Simulation summary

compound; symmetry; case; method; remark; result
GaN; -; Li_Ga–Mn_Ga center, charge +1, spin 1/2, about Cs symmetry, nucleus: Ga with 4 N at 1.93 to 2.02 Å, 3.2 Å from the atom with the most spin, mean of 2 alike; DD-PBE0 on HSE06 geometries; "the ground state is unsure; may not be the lowest state of this charge; may be spin-contaminated"; "e²qQ/h for ⁶⁹Ga 21.5 MHz; spin density integrated over the atom's Voronoi cell 0.008 electrons"
beta-Ga2O3; C2/m; Al_Ga–Li_Ga center, charge -1, spin 1/2, on the Ga site with 4 O at a mean 1.84 Å and the Ga site with 6 O at a mean 2.00 Å, about C1 symmetry, nucleus: Ga with 6 O at 1.93 to 2.09 Å, 2.01 Å from the atom with the most spin; PBEsol on HSE06 geometries; -; "e²qQ/h for ⁶⁹Ga 10.9 MHz; spin density integrated over the atom's Voronoi cell -0.005 electrons"
α-quartz SiO2; P3221; As on Si's site next to Ga on Si's site, charge -1, spin 1/2, about C1 symmetry, nucleus: Ga with 4 O at 1.80 to 1.82 Å, part of the defect, 3.25 Å from the atom with the most spin; DFT-HSE06; this charge is never the stable one; "e²qQ/h for ⁶⁹Ga 6.96 MHz; asymmetry parameter of the electric-field-gradient (EFG) tensor 0.40; spin density integrated over the atom's Voronoi cell 0.006 electrons; s-orbital spin population in the atom's PAW sphere 0.003 electrons; spin-up minus spin-down p occupation in the atom's PAW sphere 0.005 electrons; Nd↑ − Nd↓ in the atom's PAW sphere 0.001 electrons"
ZnGaInO4; P2/m; W_In–Zn_Ga center, Ga and Zn ordered in rows, charge 0, spin 1, on the In site with 6 O at a mean 2.19 Å, about Cs symmetry, nucleus: Ga with 5 O at 1.86 to 2.16 Å, 3.6 Å from the atom with the most spin; DD-PBE0 on HSE06 geometries; sensitive to the k-mesh; "e²qQ/h for ⁶⁹Ga 15.1 MHz; spin density integrated over the atom's Voronoi cell 0.001 electrons"
MgO; Fm-3m; Ga on Mg's site next to Ga on Mg's site, charge -1, spin 1/2, about C2h symmetry, nucleus: Ga with 5 O at 2.13 to 2.44 Å, part of the defect and with the most spin, mean of 2 alike; DFT-HSE06; this charge is never the stable one; "e²qQ/h for ⁶⁹Ga 7.70 MHz; asymmetry parameter of the electric-field-gradient (EFG) tensor 0.64; spin density integrated over the atom's Voronoi cell 0.259 electrons; s-orbital spin population in the atom's PAW sphere 0.256 electrons; spin-up minus spin-down p occupation in the atom's PAW sphere 0.011 electrons; Nd↑ − Nd↓ in the atom's PAW sphere -0.002 electrons"
bixbyite In2O3; Ia-3; Ga on In's site next to Mo on In's site, charge +2, spin 1/2, on the In site with 6 O at a mean 2.19 Å and the In site with 6 O at a mean 2.19 Å, about C1 symmetry, nucleus: Ga with 5 O at 1.89 to 2.10 Å, part of the defect, 3.51 Å from the atom with the most spin; DD-PBE0 on HSE06 geometries; -; "e²qQ/h for ⁶⁹Ga 6.97 MHz; spin density integrated over the atom's Voronoi cell 0.001 electrons"
rutile GeO2; P42/mnm; Ga on Ge's site next to Ga on Ge's site, charge 0, spin 1, about Cs symmetry, nucleus: Ga with 6 O at 1.87 to 2.08 Å, part of the defect, 2.04 Å from the atom with the most spin; DD-PBE0 on HSE06 geometries; -; "e²qQ/h for ⁶⁹Ga 20.1 MHz; spin density integrated over the atom's Voronoi cell -0.011 electrons"
ZrHfO4; Pc; Al_Hf–Ga_Hf center, polar orthorhombic phase, Hf and Zr in alternate (001) planes, charge -1, spin 1/2, about C1 symmetry, nucleus: Ga with 4 O at 1.90 to 1.96 Å, part of the defect, 2.76 Å from the atom with the most spin; DD-PBE0 on HSE06 geometries; this charge is never the stable one; "e²qQ/h for ⁶⁹Ga 23.7 MHz; spin density integrated over the atom's Voronoi cell -0.001 electrons"